First-principles data

formula, theory, result
oxygen on a monolayer of Re on W on Ta(110) at -4.8% strain, the mean of r2SCAN and BEEF-vdW, O adsorption energy at 1/4 ML -3.33 eV; O adsorption energy from 1/4 to 1/2 ML -3.15 eV; O adsorption energy from 1/2 to 1 ML -2.59 eV; change in work function at 1/4 ML 0.20 eV; upright O vibration at 1/4 ML 501 cm⁻¹; energy of swapping the top two layers under oxygen -0.39 eV/atom
O2 on Zr(0001) with 3/8 ML of preadsorbed O away from the pair, the mean of r2SCAN and BEEF-vdW, O2 dissociation barrier 0.00 eV; O2 dissociative adsorption energy -11.4 eV; work function before O2 arrives 4.13 eV
"a-Mo0.33Si0.67/Si interface model 3 with Sn_Si in plane 4 (site 1, 4 Si in the first shell)", a tunnelling model on HSE06+SOC, log10 of the contact resistivity in Ω cm² -8.62
"a (10-12) grain boundary in Ru with its tight atom taken out, in a 3-fold cell", r²SCAN, segregation energy per defect -1.38 eV; boundary energy 1.45 J/m²; excess volume 0.200 Å; specific resistance 0.5572 fΩ m²
chemisorbed O on 1 ML of Os on Pt-covered Re(0001) strained by -2%, r2SCAN (our DFT code), O adsorption energy at 1/4 ML -3.15 eV; O adsorption energy from 1/4 to 1/2 ML -2.81 eV; O adsorption energy from 1/2 to 1 ML -1.79 eV; upright O vibration at 1/4 ML 539 cm⁻¹
"Σ9(114) Mo GB co-doped with O and C at interstitial positions 1 and 2, respectively, and another C replacing the Mo atom with the small local volume", "LDA (VASP, on a learned potential's structure)", segregation energy per defect -1.97 eV; boundary energy -2.50 J/m²
chemisorbed O on 1 ML of Be on Ir-covered Rh(111) strained by -2.5%, PET-MAD (a learned potential), O adsorption energy at 1/4 ML -6.32 eV; O adsorption energy from 1/4 to 1/2 ML -6.33 eV; O adsorption energy from 1/2 to 1 ML -5.83 eV; upright O vibration at 1/4 ML 523 cm⁻¹
oxygen on Pd_ML/Ir(111), "BEEF-vdW (VASP, free layers: 2, layers: 4)", O adsorption energy at 1/4 ML -0.964 eV; O adsorption energy from 1/4 to 1/2 ML -0.115 eV; change in work function at 1/4 ML 0.93 eV; upright O vibration at 1/4 ML 442 cm⁻¹
"substitutional boron impurity at the amorphous-Ti0.50Si0.50-on-Si contact (sample 15, atomic plane 1, Si site 1, first shell of 2 Ti and 3 Si)", "r2SCAN (our DFT code, on VASP's structure)", segregation energy from the bulk -1.09 eV; shift of the electron barrier -0.0526 eV
oxygen adlayer on a Ta(110) slab strained by -3%, the mean of r2SCAN and BEEF-vdW, O adsorption energy at 1/4 ML -4.84 eV; change in work function at 1/4 ML -0.32 eV; energy of swapping the top two layers under oxygen 0.00 eV/atom
"Bi hopping along O-Si⁴⁺-O at a thick rough Si(001)/SiO2 interface, model C (around 14: Si-O-Si 132° and 160°) at -1.4% strain", PET-MAD (a learned potential), formation energy relative to the atom in crystalline Si 2.27 eV; migration barrier 0.838 eV
oxygen chemisorbed on a one-atom-thick sodium overlayer on the (111) face of lead at +3 percent strain, PET-MAD (a learned potential), O adsorption energy at 1/4 ML -3.90 eV; O adsorption energy from 1/4 to 1/2 ML -2.79 eV; O adsorption energy from 1/2 to 1 ML -4.03 eV; upright O vibration at 1/4 ML 310 cm⁻¹
"O* on Rh_ML/Ru(0001) after O2 exposure (30 L, T = 200 K)", kinetic Monte Carlo on PET-MAD (a learned potential), oxygen coverage 0.71 ML
antimony substituted for silicon at site 5 (next to 1 Ti and 4 Si) in atomic layer 1 of wide sample 6 of an amorphous Ti0.50Si0.50 contact on silicon, "r2SCAN (VASP, relaxed)", segregation energy from the bulk -0.535 eV; shift of the electron barrier -0.0819 eV; volume added by the dopant 7.89 Å³
(10-15) grain boundary in Ru with C in hole 1 and C in hole 2 and S for its roomy atom, "r2SCAN (our DFT code, on a learned potential's structure, mesh ang: 32)", segregation energy per defect -1.41 eV; boundary energy -0.0933 J/m²
"a Σ3(112) grain boundary in Mo with S in hole 1 and S for its roomy atom, in a 2-fold cell", "LDA (SIESTA, on a learned potential's structure, single-ζ)", specific resistance 1.098 fΩ m²
"S migration in the +1 charge state along O-Si⁴⁺-O at the Si(001)/SiO2 interface (model B, around site 22, Si-O-Si angles 150° and 152°)", PET-MAD (a learned potential), formation energy relative to the atom in crystalline Si and a host with the same charge 2.19 eV; migration barrier 0.55 eV
O on 2 ML Re/Nb(110) under -4.3% strain, "r2SCAN (our DFT code, free layers: 2, layers: 4, spin orbit: False)", O adsorption energy at 1/4 ML -4.19 eV; O adsorption energy from 1/4 to 1/2 ML -3.72 eV
Rh Σ3(111) grain boundary with vacancies at both the loose site and the tight site (3-fold supercell), "r2SCAN (CP2K, on a learned potential's structure)", specific resistance 0.6829 fΩ m²
"S-doped Ru (10-11) GB (2× cell, interstitial positions 1 and 2 occupied)", "r2SCAN (CP2K, on a learned potential's structure)", specific resistance 1.165 fΩ m²
O2 on Co(0001) with 3/8 ML of preadsorbed O away from the pair, the mean of r2SCAN and BEEF-vdW, O2 dissociation barrier 0.00 eV; O2 dissociative adsorption energy -2.50 eV; work function before O2 arrives 6.26 eV
oxygen chemisorbed on a one-atom-thick titanium overlayer on the (0001) face of ruthenium at +4 percent strain, PET-MAD (a learned potential), O adsorption energy at 1/4 ML -6.83 eV; O adsorption energy from 1/4 to 1/2 ML -6.70 eV; O adsorption energy from 1/2 to 1 ML -6.12 eV; upright O vibration at 1/4 ML 508 cm⁻¹
C-segregated Σ5(310) boundary in Ir (interstitial position 1), r²SCAN, segregation energy per defect -1.70 eV; boundary energy 0.523 J/m²; excess volume 0.583 Å; specific resistance 0.7791 fΩ m²
oxygen on Al_ML/Pt(111), the mean of r2SCAN and BEEF-vdW, O adsorption energy at 1/4 ML -4.70 eV; O adsorption energy from 1/4 to 1/2 ML -5.02 eV; O adsorption energy from 1/2 to 1 ML -5.53 eV; change in work function at 1/4 ML 0.17 eV; upright O vibration at 1/4 ML 445 cm⁻¹; energy of swapping the top two layers under oxygen 1.3 eV/atom
arsenic diffusion via O-Si⁴⁺-O around site 4 in thick SiO2/Si(001) interface model F strained by +4.0% (Si-O-Si bond angles of 127° and 132°), PET-MAD (a learned potential), formation energy relative to the atom in crystalline Si 3.96 eV; energy change in the hop 2.37 eV
a (10-12) grain boundary in Ru with O in hole 1, "r2SCAN (our DFT code, on a learned potential's structure, coarse mesh)", segregation energy per defect -1.91 eV; boundary energy -0.801 J/m²
Si hopping along O-Sn(for Si⁴⁺)-O at a rough Si(001)/SiO2 interface (around 13: Si-O-Si 132° and 121°) at +6.0% strain, "r2SCAN (VASP, on a learned potential's structure, mesh: 2, spin orbit: False)", formation energy relative to the atom in crystalline Si 0.776 eV; energy change in the hop 0.221 eV
"a Σ11(113) grain boundary in Cu with S for its roomy atom, in a 4-fold cell", PET-MAD (a learned potential), segregation energy per defect -0.201 eV; boundary energy 0.267 J/m²; excess volume 0.477 Å
barium diffusing along Si³⁺–O–Si⁴⁺ bridge 22 (bond angle 141°) in SiO2/Si(111) interface model A strained by -2.4%, PET-MAD (a learned potential), formation energy relative to the atom in crystalline Si -6.26 eV; energy change in the hop 2.21 eV
C-decorated Σ11(113) boundary in Mo (interstitial position 2), "LDA (CP2K, on a learned potential's structure)", specific resistance 1.019 fΩ m²
oxygen on a monolayer of Mo on Re(0001), "r2SCAN (our DFT code, four layers)", O adsorption energy at 1/4 ML -4.57 eV; O adsorption energy from 1/4 to 1/2 ML -4.44 eV; O adsorption energy from 1/2 to 1 ML -3.61 eV; change in work function at 1/4 ML -0.10 eV
"O_ads on W(110) (O2 dose 3 L, dosing temperature 300 K)", the mean of r2SCAN and BEEF-vdW, adsorption energy of the last O atoms -4.08 eV; mean O adsorption energy -4.08 eV